DFT results

formula; space group; system; method; remark; result
Si₃N₄ (amorphous); -; one H2 molecule, passing through a ring of 5 Si and 5 N at one periodic cell's bottleneck, centred 1.87 Å from the nearest atom of the undisturbed structure, closest contact 1.94 Å between H of the gas and N of the glass; transition-state theory on r2SCAN+rVV10; "not checked against measurements; a learned potential made the glass; for the intact gas, which may also react with the glass; uncertain by an order of magnitude or more; a real film may be far more permeable"; "log10 permeability coefficient (mol m⁻¹ s⁻¹ Pa⁻¹) for that cell at 25 °C, dilute gas -49.2; log10 permeability coefficient (mol m⁻¹ s⁻¹ Pa⁻¹) for that cell at 200 °C, dilute gas -36.1; log10 permeability coefficient (mol m⁻¹ s⁻¹ Pa⁻¹) for that cell at 400 °C, dilute gas -29.5; log10 permeability coefficient (mol m⁻¹ s⁻¹ Pa⁻¹) for that cell at 900 °C, dilute gas -22.8"
bare Ru(0001) surface; -; "reaction HfCp(NMe2)3 → C11H22HfN3* + H* (by C-H scission; HfCp(NMe2)3 = (cyclopentadienyl)tris(dimethylamido)hafnium), lateral cell area 1.01 nm², under 10 Pa of gas"; transition-state theory on r2SCAN+rVV10; "this method missed its lab check on sticking probabilities; crowded by its periodic images"; "Arrhenius activation energy at 250 °C, relative to the adsorbed state 0.30 eV; base-10 logarithm of the Arrhenius A factor for reaction from the adsorbed precursor state in s⁻¹ at 250 °C 13.1; log10 k_fwd (k_fwd in s⁻¹, adsorbed reactant) at 250 °C 10.2; log10(k_rev/s⁻¹) at 250 °C 3.3; log10 of the reactive uptake coefficient at 250 °C 0.0"
Mo(110)/a-Al₂O₃/Mo(110) (+6.2 O/nm²); -; "O atom (bonded to 1 Si at 1.64 Å and 2 Al at 1.82 to 1.95 Å; bonded to the added Si; 3.9 Å into the amorphous Al2O3 from the electrode's outer plane) at Si on Al's site (2.9 Å into the amorphous Al2O3 from the electrode's outer plane) in a stack"; r2SCAN ΔSCF; "atoms' shifts narrowly missed their lab check; one small model of the interface; the stack has a lower, rebuilt form; includes a wider rearrangement of the stack"; O 1s BE shift vs. the same atom without the defect 1.84 eV
EtSH adsorbed on diamond(100)-(2×1), with one H on each dimer atom; -; 0.99 intact molecules per nm²; r2SCAN+rVV10; not checked against measurements; E_slab+ads − E_slab − E_ads,free -0.33 eV
reaction TaO(OH)₂-OTaO(OH)₂ + HO₂⁻ (aq, Ta-O cleavage, anion O-O bond kept, Ta₂O₅ cluster model); -; 3 additional explicit water molecules, 1 M etchant, pathway in which the metal first binds the incoming group; r2SCAN-D4/SMD//B3LYP-D4; "this method missed its lab check; includes the metal's uptake of water; the metal may hold too few waters; forms with a further bridge, which can be much lower, were left out"; "G(reactant complex) − G(separated reactants) at 25 °C -85.6 kJ mol⁻¹; Gibbs free energy of the first intermediate (bond intact, new non-water ligand on the metal) relative to the separated reactants at 25 °C -113.9 kJ mol⁻¹; ΔG(IM2) relative to isolated reactants (bond unbroken, new metal-bound group other than H₂O, T = 25 °C) -108.8 kJ mol⁻¹; free-energy change from the separated reactants to the third transition state at 25 °C (formation of the Ta-O bond and transfer of 2 H) -117.5 kJ mol⁻¹; free energy of intermediate 3 with respect to the isolated reactants at 25 °C (bond not yet cleaved, metal bearing a new group other than water) -145.8 kJ mol⁻¹; Gibbs energy ΔG of the post-reactive complex relative to the reactants at infinite separation (25 °C) -89.3 kJ mol⁻¹"
Ge-doped GaN (P63mc, 2.78% of N sites substituted, 1.2×10²¹ cm⁻³); -; periodic dopants in charge state q = 0, undoped lattice parameters from r2SCAN, w/o SOC; HSE06 on r2SCAN geometries; not checked against measurements; "atom-projected weight of Ge at the conduction band edge EC 1.0 %; conduction band edge spin splitting (minority minus majority) 0.013 eV"
Ta(N(CH3)2)(NH) adsorbed on N-terminated ε-TaN(10-11); -; -; rev-vdW-DF2; -; "r_max(Ta–N), adsorbate-internal bonds 2.17 angstrom; r_max(C–N), adsorbate-internal bonds 1.48 angstrom"
CH₃F(ads) → CH₃(ads) + F(ads) on the Cu(111) surface; -; -; harmonic transition-state theory on rev-vdW-DF2; this method missed its lab check on barriers; "log10 k_fwd (s⁻¹) at 200 °C -0.1; log10 k_fwd (s⁻¹) at 300 °C 2.3; log10 k_fwd (s⁻¹) at 400 °C 4.0; log10 of the site-normalized backward rate constant in s⁻¹ at unit coverages, 300 °C 0.7; base-10 logarithm of the reactive sticking coefficient at 300 °C -10.4"
hexagonal Mg₃FeAl₉Si₅; P-62m, #189; relaxed using the r2SCAN functional; HSE06 + Boltzmann transport with a constant mean free path; the same calculation in r2SCAN missed its lab check; "ordinary low-field Hall coefficient RH for B ∥ a at 295 K (negative for electrons) 0.234 ×10⁻¹⁰ m³/C; ordinary weak-field Hall coefficient at 295 K with the field along the c axis (negative for electron-like carriers) -8.65 ×10⁻¹⁰ m³/C; ordinary RH at 295 K (low-field limit, directional average, negative if electron-like) -2.73 ×10⁻¹⁰ m³/C"
Si(100)-(2×1), with one H on each dimer atom; -; "etch step (*Si)2SiCl2 → the surface without it + SiCl2(g) (SiCl2 leaving; once the site has reacted with 1 HCl), 1.18 nm² cell"; r2SCAN+rVV10; "this method missed its lab check on barriers; a spin crossing wasn't calculated; its electronic state is in doubt; the saddle may be that of another motion"; "Ea 3.12 eV; reverse barrier from the adsorbed products 0.06 eV"
an adlayer of N(CH3)2 on Co/Si-terminated CoSi(100); -; 1.17 nm² cell; rev-vdW-DF2; -; "work function at a coverage of 3.4 per nm² 3.45 eV; average QTAIM (Bader) charge per adsorbate at 3.4 nm⁻² -0.66 e; work function at a coverage of 4.3 per nm² 3.36 eV; average QTAIM (Bader) charge per adsorbate at 4.3 nm⁻² -0.68 e; work function at a coverage of 5.1 per nm² 3.19 eV; average QTAIM (Bader) charge per adsorbate at 5.1 nm⁻² -0.68 e"
gas-phase reaction SnH3(SiMe3) → SnH3 + SiMe3; -; -; a collision-limit estimate on ωB97M(2)//PBE0-D3(BJ); not checked against measurements; "log₁₀ of the upper-bound high-pressure-limit rate coefficient in s⁻¹ at 200 °C -13.8; log₁₀ of the upper-bound high-pressure-limit rate coefficient in s⁻¹ at 300 °C -8.2; log₁₀ of the upper-bound high-pressure-limit rate coefficient in s⁻¹ at 400 °C -4.3"
clean (100) surface of TiN; -; "MoCl5 adsorbed on a full inhibitor layer of ethanol (bound by EtOH → C2H5O* + ½ H2; 6.7 per nm²), less one molecule per cell,, 1.78 nm² periodic slab model"; transition-state theory on optB88-vdW//r2SCAN+rVV10; "not checked against measurements; with estimated vibrations"; "Arrhenius activation energy of molecular desorption at 400 °C 2.34 eV; log10(k_des/s⁻¹) for molecular desorption at 250 °C -3.3; log10(k_des/s⁻¹) for molecular desorption at 400 °C 1.8; log10(k_des/s⁻¹) for molecular desorption at 550 °C 4.9"
an isolated pair of neutral Ge and In atoms; -; lowest electronic state found, relative to the separate atoms; scalar-relativistic CCSD(T); not checked against measurements; "two-body interaction energy at 0.8 Å separation 461.5 eV; two-body interaction energy at 0.9 Å separation 286.6 eV; two-body interaction energy at 1 Å separation 176.3 eV; two-body interaction energy at 1.1 Å separation 109.3 eV; two-body interaction energy at 1.2 Å separation 68.79 eV; two-body interaction energy at 1.3 Å separation 43.90 eV"
reaction C6H6* → CHCHCHCHCHCH* on W(110); -; -; RPBE//rev-vdW-DF2; not checked against measurements; reaction energy at infinite separation of the adsorbed species -0.34 eV
gaseous AlI; -; name: aluminium monoiodide; ωB97M-V without VV10//ωB97X-D3(BJ); -; permanent electric dipole moment 1.98 D
bixbyite In2O3; Ia-3; interstitial Al, charge +3; DFT (r2SCAN); -; "d(Al–O) for the 2 closest O atoms 1.73 angstrom; Al–O stretching force constant for the 2 nearest O neighbors 18.7 eV/Å²; distance from Al to each of its 3rd to 4th closest O neighbors 1.77 angstrom; Al–O stretching force constant for the 3rd to 4th nearest O atoms 14.4 eV/Å²"
pristine Ir(111); -; "C atom (in C2H6Ga; bonded to 3 H and Ga; one of 2 alike) of the adsorbed product of the step GaMe3 → GaMe2* + Me*, adsorbate coverage of 0.98 per nm²"; PBEsol ΔSCF on r2SCAN+rVV10 geometries; "its lab check passed, but had no case like this; the product may have lower forms"; C 1s XPS peak position on a Fermi-referenced binding-energy scale calibrated with one measured line 282.77 eV
bare Pt(111) surface; -; "reaction BuPO3H2 → O2P(OH)Bu* + H* (by O-H scission; BuPO3H2 = butylphosphonic acid), lateral cell area 1.07 nm², under 10 Pa of gas"; transition-state theory on optB88-vdW//r2SCAN+rVV10; "r2SCAN+rVV10 missed its lab check on sticking probabilities; its electronic state is in doubt"; "Arrhenius activation energy at 250 °C, relative to the adsorbed state 0.58 eV; log10 k_fwd (k_fwd in s⁻¹, adsorbed reactant) at 250 °C 7.2; log10(k_rev/s⁻¹) at 250 °C 9.0; log10 of the reactive uptake coefficient at 250 °C 0.0"
BHF(ads) → BF(ads) + H(ads) on the Mo(321) surface; -; -; optB88-vdW//rev-vdW-DF2; the same calculation in rev-vdW-DF2 missed its lab check; forward activation barrier from the adsorbed reactant 0.15 eV
layered hexagonal AlN alloyed with Sc (16.7% of the cation sublattice), flat layers imposed; -; wz (0001) in-plane lattice, ε∥ = -3%, 1 SQS, Al₄₀Sc₈N₄₈; r2SCAN+rVV10; -; "mean qB(Al) 2.52 e; mean qB(Sc) 1.84 e; mean qB(N) -2.41 e"
gaseous SiH3I⁻; -; doublet, anion of: iodosilane; ωB97X-D3(BJ); -; "max. Hirshfeld spin on any one H atom 0.09; Hirshfeld ρs(I) 0.27"
C2H4 adsorbed on Al/Ni-terminated NiAl(110) precovered with 6.4 Al(CH3) per nm²; -; 0.94 nm² cell; r2SCAN+rVV10//rev-vdW-DF2; "the same calculation in rev-vdW-DF2 missed its lab check on clean surfaces; it binds differently on the clean surface"; coverage-induced change in adsorption energy from the clean surface (positive if weaker) 0.49 eV
(10-10) surface of AlN with one NH₂ group bonded to each outermost aluminum and one hydrogen atom to each outermost nitrogen; -; gain peak (mostly the symmetric C-H stretch of CH3 bonded to Si) in the infrared difference spectrum (after less before, reacting groups only, field normal to the surface, 20 cm-1 line width) of the step N-H* + SiMe3(NMe2) → N-SiMe3* + HNMe2, slab model with a cell area of 0.9 nm²; r2SCAN+rVV10; the product may have lower forms; ν̃_harm 2996 cm⁻¹